Crystal, Space group, Method, Atomic volume [Å3/atom]
TaWS4, Pmma, r²SCAN+D3(BJ), 18.7
LiLa2NbO6, P2_1/c, HSE06, 12.9
BiGaO3, Pnma, SevenNet-0 (machine-learned potential), 12.1
Ga2In2B2AsSb5, Pmm2, PBEsol, 25.4
ScIn3C2S2, R-3m, PBEsol, 16.2
Si2CSn, P2/m, r2SCAN, 18.5
Ti2Ta2C3, C2/m, r²SCAN+SOC, 12.0
scheelite-type barium tungsten oxide, I4_1/a, PET-OMat-S (machine-learned potential), 17.7